DFT results

crystal  space group  method  hole density-of-states effective mass [m₀]  energy separation between the highest and second-highest valence bands at the VBM k-point [eV]  minimum splitting between the top two valence bands near the VBM [eV]  energy separation between the VBM and the opposite-spin valence band edge [eV]
Gd2OsO7  Cmcm  r²SCAN  2.66  0.32  0.20  0.00